Simulation summary

With r²SCAN, we obtain for BiAlTeO6 (P312) a highest polar longitudinal frequency of 756 cm-1.
With r2SCAN+U and HSE06, we obtain for quadruple perovskite Cr₄LaMn₃O₁₂ a highest polar longitudinal frequency of 722 cm-1.
With r²SCAN, we obtain for CaH₄MgNi (P2₁3) a highest polar longitudinal frequency of 1653 cm-1.
With r²SCAN, we obtain for GeNa₂O₆Te (P-31c) a highest polar longitudinal frequency of 728 cm-1.
Calculations on Mg₂NiO₃ (C2/m) with r2SCAN+U and HSE06 yield a highest polar longitudinal frequency of 688 cm-1.
With r2SCAN and r2SCAN+rVV10, we obtain for InK₂NaP₂ (Ibam) a highest polar longitudinal frequency of 293 cm-1.
With r2SCAN+rVV10 and HSE06, we obtain for Se₄V (C2/c) a highest polar longitudinal frequency of 345 cm-1.
Calculations on foordite (Nb₂O₆Sn) with r²SCAN yield a highest polar longitudinal frequency of 902 cm-1.
With r²SCAN, we obtain for La2HfO5 (Cmcm) a highest polar longitudinal frequency of 719 cm-1.
With r²SCAN, we obtain for BiLuO₃ (R3c) a highest polar longitudinal frequency of 572 cm-1.
Calculations on orthorhombic AlCsH₄ with r²SCAN yield a highest polar longitudinal frequency of 1807 cm-1.
Calculations on CdPt3O6 (Cmmm) with r²SCAN yield a highest polar longitudinal frequency of 695 cm-1.
Calculations on BiCrO₆Sr₂ (C2/m) with r2SCAN+U and HSE06 yield a highest polar longitudinal frequency of 699 cm-1.
With r2SCAN and HSE06, we obtain for Ca2V2O7(O2) (C2/c) a highest polar longitudinal frequency of 1603 cm-1.
Calculations on CoO₅Ti₂ (C2/c) with r2SCAN+U and HSE06 yield a highest polar longitudinal frequency of 882 cm-1.
With r²SCAN, we obtain for O₆SnSrTe (P312) a highest polar longitudinal frequency of 708 cm-1.